{"compound": "amorphous InGaZnO4", "system": "O atom (of a hydroxyl; neighbours Ga at 1.86 Å (which has 4 O), Zn at 2.04 Å (4 O), Zn at 2.48 Å (5 O); H at 0.985 Å; 0.99 Å from the defect) at interstitial H (charge +1; as a hydroxyl; nearest metals Zn at 2.3 Å, Ga at 2.5 Å, Zn at 2.6 Å, Ga at 2.7 Å and Zn at 3.4 Å)", "method": "LAK with a full core hole on r2SCAN geometries", "remark": "such values missed their lab check; a learned potential made the glass", "shift of the onset of the O K-edge absorption (relative to the same atom without the defect) [eV]": 2.08, "shift of the centroid of the O K-edge absorption (relative to the same atom without the defect) [eV]": 0.88}